| Crystal | Space group | Functional | d_avg (Se site to first-shell neighbours) [Å] |
|---|---|---|---|
| Si3CSe8 | C2 | r²SCAN | 2.189 |
| Y2Zr2Se7 | C2/m | HSE | 2.751 |
| P2TeSe8 | C2/m | HSE06+D3 | 2.246 |
| BiBa2Sb3Se8 | Cm | r2SCAN+D3(BJ) | 2.754 |
| CaSe2 | C2/c | HSE | 2.408 |
| V2Se5 | P21/m | r2SCAN+D3(BJ) | 2.423 |